Calculated properties

When InMgPt in F4̄3m is calculated with DFT-PBEsol, the volume is 20.8 Å³ per atom.

We ran TM on ordered In₀.₅Al₀.₅As₀.₂₅Sb₀.₇₅ in Pmm2 and found that its hole mass (harmonic mean over directions) is 0.128 m_e.

We ran r2SCAN+rVV10 on ReS₂Se₄Sn₂ in P3m1 and found that its density of states within about 0.2 eV of the Fermi level is 0.294 states/eV per atom, its shear modulus (Hill average) is 19.36 GPa, its Young's modulus (Hill average) is 48.05 GPa, its elastic constant C11 is 98.94 GPa, its elastic constant C12 is 22.31 GPa and its elastic constant C13 is 12.01 GPa.

When Ba2MgCaSe4 in P2/m is calculated with DFT-PBEsol, the bulk modulus is 47 GPa.

When GeNi₂O₆ in C2/m (on the lattice of Pd2GeO6) is calculated with r2SCAN+rVV10 (remark: without LO-TO splitting), the top optical phonon is 588 cm⁻¹.

When BaCdO₄Sn in Pmc2₁ is calculated with hybrid DFT (HSE06) (remark: doubtful: it includes the strain energy of another functional's geometry), the energy of mixing from Ba2SnO4 and Cd2SnO4 in the Pbam structure is 18.21 meV/atom.

We ran DFT (r2SCAN) on H₆RhY in R3̄m and found that its energy of formation is -0.46 eV per atom.

When HfTe₆Ti₂ in P3̄1m (-3% biaxial strain in the (0001) plane) is calculated with DFT (LDA), the density of states within about 0.2 eV of the Fermi level is 0.511 states/eV per atom.